Relaxed structures from a DFT study of these cases:
- a 2-atom Mg cluster on monolayer MoSe2
- a single Mg adatom on monolayer MoSe2
- a 3-atom Mg cluster on monolayer MoSe2
- a 4-atom Mg cluster on monolayer MoSe2
- a 5-atom Mg cluster on monolayer MoSe2
- a 6-atom Mg cluster on monolayer MoSe2

They can include metastable forms and reference structures, such as a clean host or a free molecule. Learned potentials proposed many of the starting structures, and made any amorphous part.

A slab (Mg5Mo16Se32), relaxed in rev-vdW-DF2:
53
Lattice="13.2148 0 0 6.6074 11.4444 0 0 0 21.7994" pbc="T T F"
Se 8.279 6.687 1.95
Se 1.649 0.948 1.977
Se 4.958 0.936 1.962
Se 11.554 0.949 1.99
Se 8.262 0.951 1.998
Se 3.305 3.816 1.973
Se 6.615 3.805 1.981
Se 9.909 3.808 1.973
Se 13.209 3.815 1.977
Se 4.951 6.688 1.981
Se 11.565 6.676 1.985
Se 14.853 6.687 1.961
Se 6.601 9.538 1.973
Se 9.912 9.539 1.986
Se 13.225 9.543 2.002
Se 16.518 9.54 1.998
Mo 4.953 2.822 3.631
Mo 14.853 2.853 3.643
Mo 6.644 5.744 3.611
Mo 9.899 5.713 3.642
Mo 16.484 5.739 3.631
Mo 8.246 8.577 3.642
Mo 3.304 0.01 3.656
Mo 6.595 0.022 3.664
Mo 9.917 0.003 3.676
Mo 8.282 2.857 3.666
Mo 11.558 2.862 3.654
Mo 13.224 5.717 3.656
Mo 11.562 8.582 3.658
Mo 14.879 8.562 3.664
Mo 18.178 8.605 3.666
Mo 6.606 11.44 3.654
Se 1.647 0.956 5.331
Se 11.574 0.96 5.343
Se 3.294 3.809 5.311
Se 6.595 3.84 5.337
Se 13.214 3.809 5.33
Se 4.971 6.653 5.337
Se 8.256 6.674 5.338
Se 11.56 6.671 5.322
Se 9.906 9.536 5.322
Se 13.214 9.537 5.329
Se 4.94 0.967 5.36
Se 8.264 0.96 5.364
Se 9.921 3.817 5.351
Se 14.87 6.656 5.36
Se 6.614 9.544 5.351
Se 16.527 9.537 5.364
Mg 8.248 2.91 7.627
Mg 4.993 8.55 7.627
Mg 5.119 2.991 7.738
Mg 3.498 5.801 7.74
Mg 6.75 5.804 7.734

A slab (Mg5Mo16Se32), relaxed in PBEsol:
53
Lattice="13.0708 0 0 6.5354 11.3196 0 0 0 21.5617" pbc="T T F"
Se 4.902 0.942 1.932
Se 8.174 0.946 1.944
Se 11.433 0.947 1.936
Se 6.539 3.772 1.947
Se 9.804 3.768 1.936
Se 9.808 9.436 1.947
Se 13.07 9.434 1.932
Se 16.339 9.437 1.947
Se 1.634 0.947 1.957
Se 3.255 3.773 1.963
Se 13.068 3.772 1.963
Se 4.894 6.599 1.951
Se 8.177 6.597 1.958
Se 11.441 6.601 1.957
Se 14.698 6.592 1.963
Se 6.534 9.443 1.957
Mo 3.288 0.004 3.61
Mo 9.805 0.007 3.611
Mo 13.061 0.022 3.611
Mo 1.634 2.816 3.626
Mo 4.91 2.813 3.603
Mo 8.175 2.828 3.61
Mo 11.409 2.813 3.608
Mo 9.817 5.641 3.611
Mo 3.27 5.661 3.628
Mo 6.53 5.656 3.615
Mo 13.059 5.667 3.626
Mo 8.177 8.494 3.613
Mo 11.45 8.505 3.61
Mo 14.694 8.506 3.603
Mo 17.967 8.487 3.615
Mo 13.065 11.317 3.598
Se 1.651 0.922 5.31
Se 4.918 0.937 5.281
Se 8.16 0.938 5.277
Se 11.418 0.944 5.318
Se 3.292 3.764 5.291
Se 6.536 3.768 5.273
Se 9.793 3.756 5.318
Se 13.055 3.764 5.305
Se 4.91 6.608 5.29
Se 8.17 6.6 5.269
Se 11.427 6.629 5.31
Se 14.709 6.629 5.291
Se 6.533 9.435 5.269
Se 9.81 9.437 5.272
Se 16.334 9.436 5.273
Se 13.073 9.45 5.281
Mg 11.454 2.839 7.484
Mg 1.667 2.857 7.478
Mg 13.109 5.675 7.475
Mg 15.651 5.266 9.24
Mg 13.099 3.792 9.951

A slab (Mg5Mo16Se32), relaxed in rev-vdW-DF2:
53
Lattice="13.2148 0 0 6.6074 11.4444 0 0 0 21.7994" pbc="T T F"
Se 1.654 0.957 1.986
Se 4.958 0.953 1.965
Se 8.263 0.956 1.976
Se 11.559 0.957 1.971
Se 3.292 3.813 1.992
Se 6.611 3.814 1.978
Se 9.911 3.809 1.971
Se 13.211 3.812 1.994
Se 4.95 6.673 1.983
Se 8.264 6.671 1.987
Se 11.568 6.676 1.986
Se 14.859 6.667 1.992
Se 6.606 9.544 1.987
Se 9.915 9.539 1.978
Se 13.215 9.54 1.965
Se 16.52 9.54 1.978
Mo 3.324 0.002 3.649
Mo 13.207 0.017 3.648
Mo 4.964 2.845 3.643
Mo 9.923 5.707 3.647
Mo 11.575 8.599 3.649
Mo 14.857 8.599 3.643
Mo 13.211 11.442 3.64
Mo 9.91 0.005 3.651
Mo 11.54 2.847 3.652
Mo 1.65 2.85 3.664
Mo 8.263 2.857 3.652
Mo 3.305 5.723 3.663
Mo 6.603 5.719 3.657
Mo 13.204 5.726 3.664
Mo 8.266 8.587 3.654
Mo 18.166 8.581 3.656
Se 4.971 0.948 5.33
Se 8.25 0.948 5.328
Se 3.324 3.806 5.337
Se 6.608 3.81 5.325
Se 4.961 6.679 5.338
Se 8.261 6.672 5.32
Se 14.87 6.698 5.337
Se 6.605 9.54 5.32
Se 9.918 9.541 5.323
Se 16.515 9.54 5.325
Se 13.217 9.553 5.329
Se 1.668 0.934 5.353
Se 11.547 0.951 5.362
Se 9.901 3.803 5.363
Se 13.205 3.808 5.369
Se 11.553 6.699 5.353
Mg 1.707 2.867 7.584
Mg 11.546 2.851 7.59
Mg 13.249 5.765 7.58
Mg 15.905 5.37 9.273
Mg 13.264 3.847 10.069

A slab (Mg6Mo16Se32), relaxed in r2SCAN+rVV10:
54
Lattice="13.2152 0 0 6.6076 11.4447 0 0 0 21.8" pbc="T T F"
Se 1.669 0.945 2.007
Se 4.945 0.952 1.969
Se 8.261 0.956 1.984
Se 11.555 0.951 2.005
Se 3.307 3.831 1.993
Se 6.605 3.819 1.972
Se 9.912 3.821 1.986
Se 13.22 3.828 2.009
Se 4.943 6.682 1.991
Se 8.266 6.68 1.991
Se 11.576 6.68 2.002
Se 14.858 6.674 1.987
Se 6.608 9.537 1.987
Se 9.936 9.527 2.018
Se 16.499 9.525 2.011
Se 13.224 9.559 1.992
Mo 6.586 0.045 3.633
Mo 4.965 2.856 3.633
Mo 8.246 2.875 3.635
Mo 6.603 5.721 3.637
Mo 14.831 8.556 3.647
Mo 3.332 0.003 3.664
Mo 1.674 2.861 3.654
Mo 11.545 2.867 3.652
Mo 9.905 5.712 3.651
Mo 13.224 5.741 3.666
Mo 16.513 5.725 3.655
Mo 4.969 8.576 3.651
Mo 8.243 8.579 3.651
Mo 11.612 8.575 3.655
Mo 6.609 11.434 3.656
Mo 16.501 11.442 3.655
Se 1.655 0.948 5.309
Se 4.959 0.973 5.342
Se 8.251 0.98 5.311
Se 11.559 0.951 5.303
Se 3.323 3.812 5.312
Se 6.603 3.826 5.299
Se 9.892 3.812 5.313
Se 13.224 3.804 5.314
Se 4.968 6.672 5.304
Se 8.244 6.672 5.3
Se 6.608 9.533 5.321
Se 9.919 9.515 5.318
Se 16.515 9.515 5.308
Se 11.547 6.649 5.373
Se 14.879 6.635 5.407
Se 13.216 9.583 5.404
Mg 6.603 0.097 7.421
Mg 13.23 5.627 7.421
Mg 11.669 8.6 7.562
Mg 14.797 8.608 7.564
Mg 13.282 7.118 9.927
Mg 13.223 9.996 9.911

A slab (Mg6Mo16Se32), relaxed in r2SCAN+rVV10:
54
Lattice="13.2152 0 0 6.6076 11.4447 0 0 0 21.8" pbc="T T F"
Se 1.628 0.967 1.969
Se 4.978 0.967 1.967
Se 8.27 0.963 2.005
Se 11.553 0.962 2.005
Se 3.303 3.822 1.975
Se 6.621 3.819 2.005
Se 9.911 3.815 2.033
Se 13.202 3.819 2.004
Se 4.961 6.674 2.003
Se 8.261 6.663 2.005
Se 11.56 6.662 2.004
Se 14.862 6.673 2.002
Se 6.602 9.534 1.976
Se 9.912 9.51 1.969
Se 13.221 9.533 1.975
Se 16.519 9.543 2.003
Mo 3.303 -0.001 3.568
Mo 4.949 2.876 3.64
Mo 14.874 2.876 3.64
Mo 8.244 8.583 3.641
Mo 11.58 8.582 3.64
Mo 6.599 11.431 3.641
Mo 13.225 11.432 3.64
Mo 8.247 2.854 3.679
Mo 11.575 2.854 3.678
Mo 3.304 5.717 3.652
Mo 6.606 5.723 3.665
Mo 9.911 5.736 3.678
Mo 13.217 5.723 3.665
Mo 4.961 8.587 3.653
Mo 14.863 8.587 3.652
Mo 16.519 11.443 3.665
Se 1.698 0.928 5.319
Se 4.909 0.927 5.314
Se 8.239 0.942 5.339
Se 11.583 0.942 5.338
Se 3.304 3.799 5.322
Se 6.587 3.803 5.339
Se 9.912 3.815 5.338
Se 13.235 3.803 5.338
Se 4.946 6.681 5.318
Se 8.259 6.699 5.338
Se 11.563 6.698 5.338
Se 14.877 6.681 5.318
Se 6.622 9.546 5.323
Se 13.201 9.546 5.322
Se 16.519 9.527 5.318
Se 9.912 9.59 5.32
Mg 6.409 1.793 7.589
Mg 13.428 1.794 7.611
Mg 9.936 7.858 7.603
Mg 3.309 1.85 7.725
Mg 8.31 10.508 7.693
Mg 11.525 10.518 7.717

A slab (Mg6Mo16Se32), relaxed in r2SCAN+rVV10:
54
Lattice="13.2152 0 0 6.6076 11.4447 0 0 0 21.8" pbc="T T F"
Se 1.657 0.947 2.013
Se 4.955 0.948 2.002
Se 8.25 0.955 1.996
Se 11.566 0.954 1.993
Se 3.304 3.781 1.966
Se 6.61 3.816 1.999
Se 9.91 3.82 2.004
Se 13.213 3.812 1.988
Se 4.975 6.688 1.952
Se 8.271 6.683 2.003
Se 11.559 6.683 2.016
Se 14.851 6.684 1.977
Se 6.627 9.548 1.975
Se 9.911 9.528 2.032
Se 16.522 9.538 1.988
Se 13.188 9.554 1.98
Mo 9.911 0.018 3.645
Mo 4.951 2.853 3.648
Mo 14.86 2.869 3.65
Mo 3.33 5.705 3.565
Mo 6.607 5.74 3.631
Mo 5.001 8.594 3.628
Mo 14.821 8.61 3.618
Mo 3.307 0.004 3.673
Mo 6.614 0.003 3.666
Mo 8.268 2.853 3.66
Mo 11.563 2.862 3.654
Mo 9.913 5.71 3.673
Mo 13.2 5.701 3.656
Mo 8.228 8.58 3.668
Mo 11.59 8.585 3.677
Mo 19.81 11.436 3.663
Se 1.643 0.956 5.319
Se 4.957 0.964 5.339
Se 8.271 0.955 5.329
Se 11.556 0.955 5.319
Se 3.288 3.842 5.332
Se 6.63 3.824 5.343
Se 9.916 3.801 5.328
Se 13.209 3.804 5.332
Se 4.922 6.656 5.317
Se 8.246 6.658 5.339
Se 14.915 6.675 5.3
Se 9.905 9.529 5.326
Se 16.52 9.545 5.29
Se 11.571 6.662 5.353
Se 6.582 9.54 5.358
Se 13.238 9.541 5.357
Mg 13.347 5.702 7.443
Mg 4.964 2.944 7.465
Mg 6.469 5.792 7.55
Mg 14.89 8.349 7.586
Mg 18.056 8.424 7.568
Mg 3.278 5.619 7.746

A slab (Mg6Mo16Se32), relaxed in r2SCAN+rVV10:
54
Lattice="13.2152 0 0 6.6076 11.4447 0 0 0 21.8" pbc="T T F"
Se 11.533 6.659 1.949
Se 4.954 0.946 1.989
Se 1.65 0.953 1.98
Se 8.257 0.951 1.983
Se 11.569 0.966 2.002
Se 3.296 3.817 1.989
Se 6.601 3.811 1.965
Se 9.913 3.809 1.981
Se 13.225 3.856 2.03
Se 4.952 6.675 1.983
Se 8.256 6.68 1.981
Se 14.856 6.68 2.005
Se 6.621 9.535 2.002
Se 9.952 9.525 2.03
Se 13.213 9.525 2.005
Se 16.505 9.529 2.008
Mo 6.612 0.021 3.65
Mo 4.958 2.862 3.636
Mo 8.239 2.865 3.634
Mo 3.324 5.716 3.65
Mo 6.601 5.702 3.634
Mo 9.893 5.712 3.63
Mo 0.011 0.007 3.658
Mo 3.294 0.032 3.655
Mo 9.902 0.02 3.652
Mo 1.675 2.837 3.655
Mo 11.558 2.877 3.656
Mo 13.16 5.802 3.656
Mo 11.605 8.496 3.656
Mo 4.968 8.565 3.652
Mo 8.27 8.571 3.656
Mo 14.851 8.574 3.669
Se 1.649 0.952 5.336
Se 4.953 0.973 5.304
Se 8.255 0.973 5.312
Se 11.568 0.961 5.307
Se 3.319 3.803 5.304
Se 6.595 3.808 5.306
Se 9.886 3.803 5.311
Se 13.233 3.839 5.306
Se 4.97 6.663 5.313
Se 8.237 6.66 5.311
Se 6.617 9.538 5.307
Se 9.941 9.541 5.306
Se 16.536 9.547 5.313
Se 14.909 6.667 5.378
Se 13.228 9.578 5.377
Se 11.5 6.64 5.458
Mg 9.793 5.654 7.411
Mg 14.971 8.643 7.361
Mg 13.198 5.783 7.515
Mg 11.607 8.538 7.515
Mg 11.241 6.49 9.799
Mg 13.723 7.922 9.874

A slab (Mg6Mo16Se32), relaxed in r2SCAN+rVV10:
54
Lattice="13.2152 0 0 6.6076 11.4447 0 0 0 21.8" pbc="T T F"
Se 1.661 0.944 2.003
Se 11.555 0.944 2.003
Se 4.95 0.956 1.982
Se 8.265 0.955 1.979
Se 3.304 3.818 1.984
Se 6.607 3.823 1.965
Se 9.912 3.818 1.984
Se 13.215 3.829 2.006
Se 4.95 6.682 1.99
Se 8.265 6.682 1.989
Se 11.573 6.682 2.002
Se 14.857 6.682 2.002
Se 6.608 9.54 1.981
Se 9.939 9.512 2.026
Se 16.491 9.513 2.027
Se 13.215 9.568 1.962
Mo 6.611 0.027 3.63
Mo 4.97 2.877 3.635
Mo 8.243 2.874 3.634
Mo 3.316 5.709 3.649
Mo 6.608 5.72 3.637
Mo 9.899 5.711 3.65
Mo 1.673 2.861 3.652
Mo 11.543 2.862 3.652
Mo 13.214 5.739 3.667
Mo 4.985 8.578 3.654
Mo 8.231 8.576 3.654
Mo 11.644 8.584 3.655
Mo 14.786 8.586 3.655
Mo 6.608 11.432 3.658
Mo 9.927 11.441 3.657
Mo 16.501 11.442 3.657
Se 1.655 0.947 5.308
Se 11.559 0.948 5.307
Se 4.959 0.98 5.314
Se 8.256 0.98 5.315
Se 3.322 3.81 5.313
Se 6.608 3.83 5.307
Se 9.892 3.81 5.312
Se 13.215 3.799 5.315
Se 4.972 6.67 5.303
Se 8.243 6.67 5.304
Se 6.608 9.54 5.334
Se 9.921 9.511 5.308
Se 16.509 9.511 5.31
Se 11.537 6.642 5.38
Se 14.893 6.643 5.377
Se 13.217 9.602 5.446
Mg 6.61 0.128 7.409
Mg 13.21 5.604 7.385
Mg 11.632 8.573 7.522
Mg 14.795 8.573 7.523
Mg 13.214 9.932 9.823
Mg 13.204 7.066 9.887

A slab (Mg6Mo16Se32), relaxed in r2SCAN+rVV10:
54
Lattice="13.2152 0 0 6.6076 11.4447 0 0 0 21.8" pbc="T T F"
Se 4.93 0.913 1.929
Se 11.562 0.94 1.949
Se 1.629 0.952 1.926
Se 8.276 0.955 1.919
Se 3.231 3.834 1.901
Se 6.611 3.809 1.881
Se 9.913 3.806 1.916
Se 13.182 3.814 1.93
Se 11.562 6.661 1.95
Se 13.192 9.494 1.944
Se 4.919 6.679 1.952
Se 8.263 6.684 1.96
Se 14.849 6.674 1.988
Se 6.615 9.528 1.981
Se 9.901 9.494 1.975
Se 16.495 9.535 1.963
Mo 4.908 2.864 3.479
Mo 13.222 11.428 3.536
Mo 9.912 0.006 3.611
Mo 13.219 0.015 3.61
Mo 8.272 2.866 3.565
Mo 11.547 2.853 3.599
Mo 14.819 2.861 3.582
Mo 6.591 5.7 3.563
Mo 9.926 5.685 3.598
Mo 13.185 5.689 3.621
Mo 16.498 5.697 3.621
Mo 11.557 8.542 3.628
Mo 14.848 8.595 3.631
Mo 18.147 8.592 3.614
Mo 9.875 11.434 3.573
Mo 8.256 8.571 3.651
Se 8.203 0.953 5.245
Se 3.308 3.689 5.228
Se 6.522 3.755 5.159
Se 4.978 6.684 5.242
Se 1.69 0.967 5.274
Se 11.56 0.961 5.268
Se 9.895 3.783 5.266
Se 13.193 3.785 5.267
Se 8.257 6.583 5.254
Se 11.55 6.645 5.281
Se 14.821 6.675 5.294
Se 6.578 9.57 5.278
Se 9.957 9.598 5.303
Se 13.167 9.597 5.271
Se 16.498 9.553 5.275
Mg 4.973 0.978 5.651
Mg 3.321 5.696 7.09
Mg 8.267 8.655 7.231
Mg 7.737 2.704 7.271
Mg 7.574 5.862 7.984
Se 5.654 1.445 8.085
Mg 5.163 3.889 8.353

A slab (Mg6Mo16Se32), relaxed in PBEsol:
54
Lattice="13.0708 0 0 6.5354 11.3196 0 0 0 21.5617" pbc="T T F"
Se 11.44 0.943 1.947
Se 3.269 3.744 1.926
Se 13.07 3.774 1.943
Se 4.918 6.614 1.917
Se 14.689 6.609 1.937
Se 6.549 9.44 1.931
Se 13.05 9.446 1.936
Se 16.341 9.433 1.943
Se 1.638 0.938 1.964
Se 4.903 0.94 1.952
Se 8.16 0.945 1.951
Se 6.535 3.775 1.953
Se 9.801 3.779 1.958
Se 8.178 6.608 1.955
Se 11.434 6.607 1.966
Se 9.802 9.424 1.977
Mo 3.288 5.645 3.542
Mo 3.273 0.003 3.626
Mo 6.539 0.003 3.623
Mo 9.803 0.014 3.607
Mo 4.899 2.822 3.611
Mo 8.174 2.824 3.619
Mo 11.439 2.831 3.612
Mo 14.699 2.839 3.61
Mo 13.056 5.642 3.62
Mo 6.536 5.674 3.598
Mo 9.804 5.652 3.632
Mo 4.936 8.499 3.594
Mo 8.142 8.486 3.623
Mo 11.46 8.489 3.631
Mo 14.67 8.512 3.585
Mo 19.594 11.31 3.62
Se 1.627 0.944 5.282
Se 8.178 0.946 5.293
Se 11.431 0.944 5.284
Se 4.902 0.951 5.299
Se 3.256 3.797 5.297
Se 6.554 3.781 5.304
Se 9.808 3.762 5.293
Se 13.066 3.763 5.297
Se 4.871 6.586 5.287
Se 8.158 6.589 5.303
Se 11.443 6.593 5.315
Se 14.748 6.601 5.27
Se 6.512 9.434 5.317
Se 9.797 9.426 5.286
Se 13.091 9.436 5.314
Se 16.339 9.443 5.265
Mg 4.915 2.889 7.513
Mg 13.184 5.643 7.485
Mg 6.426 5.719 7.567
Mg 14.718 8.308 7.589
Mg 17.888 8.365 7.586
Mg 3.242 5.569 7.723

A slab (Mg6Mo16Se32), relaxed in rev-vdW-DF2:
54
Lattice="13.2148 0 0 6.6074 11.4444 0 0 0 21.7994" pbc="T T F"
Se 1.655 0.95 1.993
Se 4.956 0.95 1.981
Se 8.254 0.956 1.983
Se 11.564 0.954 1.98
Se 3.305 3.79 1.962
Se 6.609 3.817 1.983
Se 9.91 3.818 1.989
Se 13.214 3.814 1.976
Se 4.969 6.685 1.953
Se 8.268 6.68 1.985
Se 11.56 6.679 1.994
Se 14.852 6.68 1.969
Se 6.62 9.544 1.963
Se 9.91 9.531 2.002
Se 13.196 9.548 1.967
Se 16.52 9.537 1.975
Mo 9.911 0.013 3.649
Mo 4.955 2.853 3.65
Mo 3.32 5.709 3.592
Mo 6.61 5.734 3.639
Mo 4.987 8.593 3.635
Mo 14.834 8.602 3.627
Mo 3.307 0.003 3.664
Mo 6.612 0.003 3.661
Mo 8.263 2.856 3.661
Mo 11.565 2.862 3.655
Mo 14.861 2.868 3.651
Mo 9.912 5.713 3.67
Mo 13.201 5.705 3.659
Mo 8.236 8.581 3.66
Mo 11.582 8.584 3.666
Mo 19.811 11.436 3.661
Se 1.645 0.953 5.333
Se 4.957 0.959 5.344
Se 8.267 0.956 5.342
Se 11.559 0.955 5.336
Se 3.296 3.833 5.342
Se 9.915 3.805 5.343
Se 13.21 3.807 5.346
Se 4.931 6.663 5.336
Se 8.251 6.665 5.348
Se 14.901 6.675 5.323
Se 9.906 9.532 5.336
Se 16.519 9.543 5.315
Se 6.622 3.823 5.351
Se 11.567 6.668 5.359
Se 6.587 9.538 5.362
Se 13.232 9.541 5.358
Mg 13.302 5.693 7.635
Mg 5.002 2.888 7.669
Mg 6.521 5.791 7.698
Mg 14.87 8.406 7.723
Mg 18.083 8.463 7.732
Mg 3.272 5.6 7.799

A slab (Mg6Mo16Se32), relaxed in PBEsol:
54
Lattice="13.0708 0 0 6.5354 11.3196 0 0 0 21.5617" pbc="T T F"
Se 4.901 0.936 1.933
Se 8.169 0.937 1.934
Se 3.267 3.776 1.942
Se 6.536 3.777 1.921
Se 9.803 3.775 1.943
Se 4.894 6.609 1.941
Se 8.176 6.609 1.941
Se 6.535 9.431 1.94
Se 1.644 0.939 1.958
Se 11.428 0.94 1.958
Se 13.07 3.793 1.95
Se 11.452 6.603 1.955
Se 14.69 6.604 1.956
Se 9.819 9.423 1.965
Se 13.072 9.447 1.958
Se 16.322 9.422 1.965
Mo 6.534 0.032 3.608
Mo 1.641 2.838 3.61
Mo 4.92 2.834 3.593
Mo 8.151 2.836 3.594
Mo 11.43 2.838 3.612
Mo 3.272 5.657 3.608
Mo 6.535 5.657 3.594
Mo 9.799 5.656 3.609
Mo 13.071 5.667 3.634
Mo 4.913 8.484 3.612
Mo 8.157 8.485 3.612
Mo 11.459 8.481 3.619
Mo 14.684 8.481 3.62
Mo 6.535 11.311 3.614
Mo 9.823 11.316 3.618
Mo 16.32 11.316 3.617
Se 1.635 0.943 5.271
Se 11.435 0.942 5.271
Se 4.906 0.968 5.293
Se 8.165 0.966 5.293
Se 3.287 3.77 5.276
Se 6.535 3.785 5.273
Se 9.784 3.77 5.277
Se 13.072 3.762 5.292
Se 4.917 6.596 5.27
Se 8.154 6.596 5.27
Se 11.414 6.577 5.339
Se 14.728 6.576 5.34
Se 6.535 9.431 5.287
Se 9.798 9.418 5.289
Se 16.344 9.419 5.289
Se 13.07 9.47 5.353
Mg 6.536 0.112 7.448
Mg 13.07 5.558 7.433
Mg 11.5 8.504 7.568
Mg 14.64 8.504 7.568
Mg 13.068 6.987 9.996
Mg 13.07 9.884 9.951

A slab (Mg6Mo16Se32), relaxed in rev-vdW-DF2:
54
Lattice="13.2148 0 0 6.6074 11.4444 0 0 0 21.7994" pbc="T T F"
Se 1.659 0.95 1.986
Se 11.556 0.95 1.986
Se 4.956 0.952 1.963
Se 8.258 0.952 1.965
Se 3.305 3.818 1.974
Se 6.607 3.82 1.955
Se 9.91 3.818 1.974
Se 13.215 3.829 1.98
Se 4.949 6.679 1.974
Se 8.266 6.679 1.974
Se 11.573 6.678 1.987
Se 14.857 6.678 1.987
Se 6.607 9.535 1.972
Se 9.927 9.523 1.994
Se 16.502 9.523 1.994
Se 13.215 9.553 1.987
Mo 6.606 0.033 3.646
Mo 1.661 2.867 3.65
Mo 4.973 2.867 3.636
Mo 8.242 2.868 3.636
Mo 11.553 2.866 3.65
Mo 6.607 5.721 3.637
Mo 3.309 5.718 3.652
Mo 9.906 5.717 3.652
Mo 13.215 5.728 3.668
Mo 4.968 8.576 3.651
Mo 8.246 8.577 3.652
Mo 11.589 8.577 3.659
Mo 14.841 8.577 3.659
Mo 6.607 11.436 3.655
Mo 9.929 11.441 3.651
Mo 16.502 11.44 3.651
Se 1.655 0.951 5.32
Se 4.958 0.975 5.34
Se 8.257 0.975 5.339
Se 11.559 0.951 5.321
Se 3.321 3.809 5.328
Se 6.607 3.827 5.325
Se 9.894 3.809 5.328
Se 13.215 3.803 5.338
Se 4.97 6.67 5.323
Se 8.244 6.67 5.322
Se 6.607 9.535 5.337
Se 9.907 9.524 5.333
Se 16.523 9.524 5.332
Se 11.546 6.648 5.386
Se 14.884 6.648 5.388
Se 13.214 9.579 5.415
Mg 6.608 0.149 7.546
Mg 13.214 5.59 7.525
Mg 11.603 8.594 7.655
Mg 14.825 8.595 7.655
Mg 13.214 9.987 10.042
Mg 13.213 7.053 10.101
